Simulation summary

With DFT (r2SCAN), we obtain for an O atom (bonded to 3 Ga at 1.85 to 1.93 Å) in InGaZnO₄ in a low-density amorphous state at 5.53 g/cm³ (pristine structure from quench run 3) (remark: such values missed their lab check; a learned potential made the glass) a nuclear quadrupole coupling constant C_Q of ¹⁷O of 5.99 MHz and a η_Q of 0.31.